| formula | space group | system | theory | remark | result |
|---|---|---|---|---|---|
| V2Pt3Zn | P4/mmm, #123 | (110) surface, 7.7 Å thick film | BLYP | - | vacuum work function 4.18 eV |
| HfFeZn4 | F-43m, #216 | Hf-site Ta (Ta_{Hf}), sublattice concentration 1/4 | OFR2 | doubtful: it includes the strain energy of another functional's geometry | energy of substitution 1.27 eV |
| Ti2CuAl | Pmmm, #47 | neutral Ti antisite on the Cu site (Ti_{Cu}), supercell size: 32 atoms | WC | - | electronic density of states near the Fermi level (within about 0.4 eV) 0.981 states/eV per atom |
| RbKLiAs | P21/m, #11 | - | r2SCAN | - | ΔHf -0.58 eV atom⁻¹ |
| lithium azide (LiN3) | C2/m, #12 | (010) surface, 11.5 Å thick film | TASK | - | IP 6.13 eV |
| ScAgAs2 | - | (101) film, about 11 Å thick (on the ordered crystal's own axes) | HISS | - | electronic density of states near the Fermi level (within about 0.2 eV) 0.310 states/eV per atom |
| CaRuB | P4/nmm | neutral Ru interstitial, 24-atom cell | rSCAN | - | electronic density of states near the Fermi level (within about 0.4 eV) 0.565 states/eV per atom |
| Pd20Te7 | R-3 | Br substituting for Te (12-fold site), 1 in 14 | HSE06 | - | electronic density of states near the Fermi level (within about 0.4 eV) 0.347 states/eV per atom |
| Na5Cl4Br | C2/m, #12 | (010) surface, 6.0 Å thick film | PBEsol+D3(BJ) | - | IP 5.93 eV |
| Ga3Al3P4As2 | P-4m2, #115 | neutral interstitial Cu (Cu_{i}), 24 atoms per supercell, pure elements as reference | r2SCAN | - | defect formation enthalpy ΔHf 2.11 eV |
| Ti2VAu | Ama2, #40 | - | r²SCAN+SOC | - | computed band gap Eg 0.00 eV |
| BaH2O7Br2 | C2/c, #15 | Br-site S (S_{Br}), sublattice concentration 1/4 | LDA | - | computed HOMO-LUMO energy gap ΔEHL 0.811 eV |